Calculated properties

crystal, space group, system, method, remark, result
Ta12Cr, R-3m, "(10-11) surface, 13.8 Å film", rMS-RPBEl, doubtful: it includes the strain energy of another functional's geometry, surface energy γ 2.50 J/m2
Hg4SSeTe2, I-42m, "neutral Te vacancy, 32-atom cell", r2SCAN meta-GGA, -, mean radial displacement of the defect's first coordination shell (positive outward) -0.652 angstrom; largest displacement of a host atom 0.657 angstrom
W3SeS4Te, #8, -, GFN1-xTB (tight binding), doubtful: it relaxed to a cell whose proportions differ from the given one's by over 8%, electron effective mass 0.57 m_0
C54 TiGe2, Fddd, -, DFT-LDA, -, E_form -0.49 eV/atom
Zr3GeO8, Fmm2, "P substituting for O (3-fold site), 1 in 16", GGA-PBEsol, -, calculated energy gap between occupied and unoccupied states 0.258 eV
intermetallic Ta2AuAl, #123, "(110) surface, 8.1 Å film", r2SCAN meta-GGA, -, average nearest-neighbor distance ⟨dNN⟩ 2.791 angstrom; film thickness measured between the outermost atomic centers 6.114 angstrom; shortest nearest-neighbor distance 2.763 angstrom
BaSrCa6Se8 (barium strontium calcium selenide), #44, -, PET-OMat-S (machine-learned potential), -, G_VRH 28.74 GPa; VRH-averaged elastic modulus E 70.66 GPa; max. Γ phonon freq. (computed cell) 206.7 cm^-1; enthalpy of mixing ΔH_mix from the Imma end members BaCa3Se4 and SrCa3Se4 4.271 meV atom⁻¹; Poisson's ratio νH in the Hill approximation 0.230; longitudinal wave velocity of the polycrystalline aggregate 4.544 km s⁻¹
zinc metagermanate ilmenite, -, "Au incorporated on the Ge sublattice (Au_{Ge}), 1 in 8", vdW-DF-cx, -, calculated energy gap between occupied and unoccupied states 0.546 eV
ScPt2Zn, I-4m2, "(100) surface, 3.8 Å film", SCAN+rVV10, doubtful: it includes the strain energy of another functional's geometry, surface energy γ 1.68 J/m2
Mn2Fe2Pd3Ni, F222, -, GGA-PBEsol, -, DOS near EF (about ±0.4 eV) 1.023 states/eV per atom; spin polarization P close to the Fermi level -40.15 %; highest spin moment of any atom 3.549 μ_B
intermetallic Ta4PtNi, #124, "(101) surface, 7.8 Å film", r2SCAN meta-GGA, -, calculated bandgap energy 0.00 eV
intermetallic WRu2Zn, #225, -, r²SCAN+D3(BJ), -, DOS near EF (about ±0.4 eV) 0.164 states/eV per atom
InGa3N2Sb2, #160, "(11-20) surface, 3.8 Å film", r2SCAN meta-GGA, -, ionization potential 5.27 eV
BaMg2Ge2 (barium magnesium germanide), #139, "(100) surface, 9.2 Å film", GGA-PBEsol, doubtful, DOS near EF (about ±0.2 eV) 0.327 states/eV per atom
SnTeS4, #12, -, SG4, -, calculated Eg^dir 1.167 eV
D019 MoCo3, -, "Re incorporated on the Mo sublattice (Re_{Mo}), 16.7% Re", GGA-PBEsol, -, DOS near EF (about ±0.4 eV) 0.941 states/eV per atom; spin polarization P close to the Fermi level 0.05 %; total magnetic moment per cell 4.535 μ_B; highest spin moment of any atom 0.313 μ_B
CuZnCr4S8 (copper zinc chromium sulfide), #119, "neutral Cu-on-Cr antisite defect (Cu_{Cr}), 28-atom cell", HSE06 hybrid DFT, doubtful, highest spin moment of any atom 3.012 μ_B
BaCuSi2O6, I4/mmm, -, TASK, -, highest spin moment of any atom 0.647 μ_B
Na2TiTeO6, #148, "(11-20) surface, 10.8 Å film", GGA-PBEsol, -, calculated bandgap energy 1.96 eV
Sn2As2Te5, #164, -, r²SCAN+rVV10, -, E_form -0.10 eV/atom
Tb2Fe2CSi2, #12, "(010) surface, 7.8 Å film", PBEsol+DMFT, -, maximum dynamically screened moment of a d shell in the paramagnetic state 0.535 μ_B; largest equal-time local magnetic moment of any d shell 1.808 μ_B; quasiparticle mass renormalization 1.341
intermetallic Ca2Pd2Cu, #71, "(100) surface, 6.4 Å film", HISS, -, calculated bandgap energy 0.00 eV
iron digermanide (FeGe2), -, "film, in (100) orientation,, about 9 Å thick", GGA-PBEsol, -, E_vac − EF 4.77 eV
Ga4N3As, #6, "P incorporated on the As sublattice (P_{As}), 1 in 4", HSE06 hybrid DFT, doubtful: it includes the strain energy of another functional's geometry, substitution energy -0.73 eV
intermetallic WPt3, #194, "(0001) surface, 9.2 Å film", r2SCAN meta-GGA, -, DOS near EF (about ±0.2 eV) 0.514 states/eV per atom
intermetallic Ru2Co3Ni, #156, "(11-20) surface, 3.9 Å film", GGA-PBEsol, -, surface energy γ 3.01 J/m2
rhodium dioxide (RhO2), #205, "(110) surface, 3.4 Å film", GGA-PBEsol, -, surface energy γ 1.66 J/m2
intermetallic TiFe4In, #216, -, r2SCAN meta-GGA, doubtful, a-axis lattice constant 6.913 angstrom
InGa5PAs5, P2, "Cd substituting for Ga (site 2 of 3), 1 in 10", r²SCAN+rVV10, doubtful: it includes the strain energy of another functional's geometry, substitution energy 1.17 eV
Cs2SrPb2Se4 (cesium strontium lead selenide), #12, -, HSE06 hybrid DFT, -, calculated maximum gap around the Fermi energy 1.741 eV; calculated energy gap between occupied and unoccupied states 1.741 eV
CdAlAsSe, #160, -, GGA-PBEsol, -, compression modulus 62 GPa
intermetallic Ca6Pt5Ag, #65, -, HSE06 hybrid DFT, doubtful: it includes the strain energy of another functional's geometry, E_form -0.81 eV/atom